Q: What does AMSET without the carriers' screening of phonons (r²SCAN's bands fitted to HSE06's, with spin-orbit coupling) give for PtGeTe in Pca2₁ (temperature: 600, bands: hse06, carriers: holes, doping: 19)?
A: The Fröhlich scattering rate for holes in the pristine material at 600 K is 20.8 per ps and the Seebeck coefficient calculated with AMSET at 600 K and a hole concentration of 10¹⁹ cm⁻³ is 322 uV/K.